Simulation summary

crystal, space group, system, theory, remark, result
SiC, F-43m, "in tension along [221], other stresses relaxed", r2SCAN meta-GGA, -, frequency of the softest non-translational phonon mode in a small supercell under 15% tensile strain (negative values denote imaginary modes) 7.89 THz
ruthenium metal, "Fm-3m, #225", "under a constant hydrostatic pressure of 4 GPa, in tension along [100], other stresses relaxed, stress and strain counted from the hydrostatic state", r2SCAN meta-GGA, past the first instability in r2SCAN, frequency of the softest non-translational phonon mode in a small supercell under 7.5% tensile strain (negative values denote imaginary modes) -0.85 THz; frequency of the softest non-translational phonon mode in a small supercell under 12.5% tensile strain (negative values denote imaginary modes) -3.07 THz; frequency of the softest non-translational phonon mode in a small supercell under 20% tensile strain (negative values denote imaginary modes) -4.27 THz
diplatinum silicide, "I4/mmm, #139", "in shear on (011) along [11-1], other stresses relaxed", r2SCAN meta-GGA, -, "minimum phonon frequency over q-points commensurate with a small supercell at a shear strain of 5.2% (excluding acoustic modes at Γ, imaginary given as negative) 2.30 THz"
WC, P-6m2, "WC-type structure, in tension along [0001], other stresses relaxed", r2SCAN meta-GGA, -, frequency of the softest non-translational phonon mode in a small supercell under 10% tensile strain (negative values denote imaginary modes) 3.14 THz; frequency of the softest non-translational phonon mode in a small supercell under 12.5% tensile strain (negative values denote imaginary modes) 0.98 THz
TiSi2, P6222, "C40 structure, in shear on (0001) along [-12-10], other stresses relaxed", r2SCAN meta-GGA, past the first instability in r2SCAN, lowest zone-center optical phonon frequency at 27% shear strain (negative if imaginary) 2.93 THz
cuprous iodide, "F-43m, #216", "in tension along [110], other stresses relaxed", r2SCAN meta-GGA, -, frequency of the softest non-translational phonon mode in a small supercell under 10% tensile strain (negative values denote imaginary modes) 1.11 THz; frequency of the softest non-translational phonon mode in a small supercell under 15% tensile strain (negative values denote imaginary modes) 0.74 THz
zirconium mononitride, "Fm-3m, #225", "under a constant hydrostatic tension of 2 GPa, in tension along [111], other stresses relaxed, stress and strain counted from the hydrostatic state", r2SCAN meta-GGA, -, frequency of the softest non-translational phonon mode in a small supercell under 15% tensile strain (negative values denote imaginary modes) 2.19 THz; frequency of the softest non-translational phonon mode in a small supercell under 17.5% tensile strain (negative values denote imaginary modes) 1.37 THz
zinc(II) oxide, "P6_3mc, #186", "wurtzite structure, under a constant hydrostatic pressure of 8 GPa, in shear on (0001) along [1-100], other stresses relaxed, stress and strain counted from the hydrostatic state", r2SCAN meta-GGA, -, "minimum phonon frequency over q-points commensurate with a small supercell at a shear strain of 28% (excluding acoustic modes at Γ, imaginary given as negative) 1.42 THz"